O vacancy in the vicinity of the a-Al₂O₃/a-ZrO₂ interface, distance from interface 1 into the amorphous Al₂O₃: 5.2 Å; HISS (remark: one site in one model; a metastable level in HSE06; the same calculation in HSE06 missed its lab check); thermodynamic charge-state transition energy (+1/0) measured from the valence band top of amorphous ZrO₂ 2.97 eV